formula & symmetry & method & result \\
\hline
ThSe3 & P2_1/m & GW (G0W0@r2SCAN) & calculated least direct gap 2.56 eV; quasiparticle weight at valence top 0.77; quasiparticle weight at conduction bottom 0.79; calculated band gap with spin-orbit coupling 2.52 eV; calculated least direct gap with spin-orbit coupling 2.52 eV \\
VO2 & I4/m & HSE06 hybrid DFT & calculated least direct gap 2.59 eV \\